DFT results

Task: estimate the r²SCAN result for an O atom (neighbours Ga at 1.88 Å (which has 4 O), Zn at 1.94 Å (4 O), In at 2.09 Å (4 O), Zn at 2.44 Å (5 O); 3.27 Å from the defect) at interstitial H (charge -1; as H on metal; nearest metals In at 1.8 Å, In at 2.0 Å, Ga at 2.7 Å, Zn at 2.7 Å and Zn at 3.0 Å) in a-InGaZnO4 (remark: such values missed their lab check; a learned potential made the glass; usually not the lowest form at this charge; includes a lasting rearrangement of the glass).
Answer: electric quadrupole coupling constant C_Q of the O-17 nucleus 4.74 MHz and electric field gradient asymmetry parameter 0.13